B2 MgAg (Pm-3m): theory against experiment

Density
- lab: 6.013 g/cm³ (beta', single crystal, 350 K)
- lab: 6.089 g/cm³ (beta', single crystal, 150 K)
- lab: 6.111 g/cm³ (beta', single crystal, 77 K)
- lab: 6.033 g/cm³ (beta', single crystal, 300 K)
- calculated, r²SCAN: 6.09 g/cm³
- calculated, GGA-PBE: 5.925 g/cm³
- calculated, GGA-PBEsol: 6.205 g/cm³

Resistivity at 300 K
- lab: 4.873 μΩ cm
- calculated, r²SCAN: 3.753 μΩ cm
- calculated, GGA-PBEsol: 3.785 μΩ cm

Band gap
- lab: 0 eV (metallic, no gap)
- calculated, PBE+D4: 0.00 eV
- calculated, GGA-PBEsol: 0.00 eV
- calculated, GGA-PBE: 0.00 eV
- calculated, r²SCAN: 0.00 eV
- calculated, revTPSS: 0.00 eV
- calculated, LDA: 0.00 eV
- calculated, HSE: 0.00 eV
- calculated, r²SCAN-L: 0.00 eV
- calculated, PBE+D2: 0.00 eV
- calculated, LDA+SOC: 0.00 eV
- calculated, PBEsol+D3: 0.00 eV
- calculated, PBE+D3: 0.00 eV
- calculated, PW91: 0.00 eV
- calculated, PBE+D3(BJ): 0.00 eV